Calculated properties

Q: What does DD-r2SCAN give for the Ga-C pair (Ga(Si)–C(i)) in 4H-SiC (in its lowest form at each charge) (remark: not checked against measurements)?
A: The minimum principal component of the elastic dipole tensor for q = 0 (positive = expansive) is 13.2 eV, the intermediate eigenvalue of the elastic dipole tensor in charge state 0 (positive for lattice expansion) is 16.8 eV and the largest principal value of the elastic dipole tensor in charge state 0 (positive for lattice expansion) is 35.5 eV.

Task: estimate the ωB97X-D3(BJ) result for the gas-phase protolysis InCl3 + (CH3)3CNH2 → In((CH3)3CNH)Cl2 + HCl.
Answer: ΔS_r(T = 298 K, P = 1 bar) -14.0 J/(mol K) and zero-point vibrational energy contribution to the heat of reaction -13.2 kJ mol⁻¹

Q: What does LAK on r2SCAN geometries give for an In atom (with a share of the trapped electrons; neighbours O at 2.19, 2.25, 2.26 and 2.29 Å; nearest metal In at 2.95 Å; 4.56 Å from the defect) at an O vacancy holding one H (charge -1; as H on metal; the missing O was bonded to 3 In; nearest metals In at 1.8 Å, In at 2.1 Å, In at 2.4 Å, In at 3.4 Å and In at 3.6 Å) in amorphous indium zinc oxide with an atomic In:Zn ratio of 5:1 (remark: such values missed their lab check, which had only other elements; a learned potential made the glass; it may ionize in a larger cell; metals trap two of the electrons, and in HSE06 such forms are almost never as stable as charge +1)?
A: The C_Q(¹¹⁵In) is -232 MHz and the electric field gradient asymmetry parameter is 0.20.

Task: estimate the r2SCAN+rVV10 result for the band of the rock of CH3 bonded to N (mixed with the antisymmetric deformation of CH3 bonded to N; the highest in wavenumber of 3 such; 2 modes per cell) at the reacting site before the step N-Hf(NH2)(NMe2)2* + NH3 → N-Hf(NH2)2(NMe2)* + HNMe2 (earlier: Hf(NMe2)4 binds at N-H and loses NMe2 as HNMe2, then NH3 replaces the grafted group's NMe2 with NH2, releasing HNMe2) on β-Si3N4(0001) covered with NH2 (6.0 nm⁻²) and NH (6.0 nm⁻²) (1.5 nm² cell).
Answer: fraction of the band's vibrational character from the assigned motion 69 %

Task: estimate the PBEsol ΔSCF on HSE06 geometries result for an O atom (bonded to 1 H at 0.97 Å and 3 Hf at 2.21 to 2.41 Å; bonded to the added H; 2.9 Å into the amorphous HfO2 from the interface) at interstitial H (charge +1; 3.3 Å into the amorphous HfO2 from the interface) in a stack of amorphous HfO2 on amorphous InGaZnO4 (remark: atoms' shifts narrowly missed their lab check; one small model of the interface).
Answer: O 1s BE shift vs. the same atom without the defect 2.01 eV, contribution of initial-state effects to the oxygen 1s XPS shift compared with the same atom without the defect 1.35 eV and core-hole screening contribution to the O 1s shift with respect to the same atom in the absence of the defect 0.66 eV

Task: estimate the r2SCAN+rVV10 result for a single Pt adatom on Al(111) with both in-plane lattice constants reduced by 1.5% (remark: this method missed its lab check on metal adatoms).
Answer: atomic adsorption energy with respect to the isolated atom (negative means binding) -6.334 eV

Task: estimate the r2SCAN+rVV10 result for one NO molecule in amorphous SiO2 of ordinary density, built by bond switching (at one cell's lowest site, centred 3.2 Å from the nearest atom of the undisturbed glass, closest contact O to O 3.16 Å, at rest) (remark: the glass is a bond-switching model; the search can miss sites where the gas takes an electron or reacts).
Answer: net Bader charge on the molecule -0.01 e, ratio of the molecule's spin magnetic moment to its gas-phase value 0.99, molecular bond length 1.165 angstrom, maximum atomic displacement of the glass 0.04 angstrom and host strain energy 0.00 eV

Q: What does r2SCAN on HSE06 geometries give for the Mg-S pair (Mg(C)–S(C)) in diamond (C) (charge +1, spin 1/2, about C3v symmetry, nucleus: C with 4 C at 1.51 to 1.55 Å, 2.31 Å from the atom with the most spin, mean of 6 alike) (remark: in a test radical the isotropic part was over 25% off the all-electron value)?
A: The A_iso(¹³C) is 8.83 MHz and the anisotropic ¹³C HFC A_aniso (A∥ = A_iso + 2A_aniso) is 1.41 MHz.

Q: What does PBE0-D3(BJ)//ωB97X-D3(BJ) give for the gas-phase protolysis Ta(NH2)I4 + NH3 → Ta(NH2)2I3 + HI (remark: the same calculation in ωB97M-V missed its lab check on activation energies)?
A: The singlet TS enthalpy at 298 K with respect to the isolated reactants (step 2 of 2) is 9.5 kJ mol⁻¹.

Task: estimate the DFT (PBEsol) result for Cl on N's site in a stack of amorphous HfO2 between TiN(001) electrodes (in the electrode's outer plane at interface 1, at a site bonded to 5 Ti, 8.6×10¹³ per cm²) (remark: one site in one model; only its sign was checked against measurements).
Answer: Δφ_bn (positive if EWF rises) -0.03 eV

Task: estimate the ωB97M-V//ωB97X-D3(BJ) result for the reaction of NbBr5 with HCOOH to form Nb(HCOO)Br4 and HBr in the gas phase (remark: this method missed its lab check on transition metals' reaction enthalpies).
Answer: free enthalpy of reaction Δ_rG at 100 °C and 1 bar -7.4 kJ mol⁻¹, free enthalpy of reaction Δ_rG at 200 °C and 1 bar -5.3 kJ mol⁻¹, free enthalpy of reaction Δ_rG at 300 °C and 1 bar -3.3 kJ mol⁻¹ and free enthalpy of reaction Δ_rG at 400 °C and 1 bar -1.4 kJ mol⁻¹

Task: estimate the r2SCAN+rVV10 result for polar orthorhombic (Pca21) HfO2 with Y on 3.12% of the cation sites and V on 3.12% of the cation sites (stress-free, one quasi-random Hf30YVO64 cell, uniform polarization reversal through the tetragonal structure) (remark: the tetragonal structure is distorted).
Answer: mean anion shift relative to the cation sublattice 0.535 angstrom and average dynamical charge per anion along the switching path -1.93 e